{"formula": "monoclinic LaIrO4", "sg": "P21/c", "case": "(110) surface plane", "xc": "r²SCAN", "surface energy [J/m2]": 1.1}
{"formula": "monoclinic NaBa4B10O18ClF2", "sg": "P21/c", "xc": "r²SCAN", "shear modulus [GPa]": 35, "Young's modulus [GPa]": 92}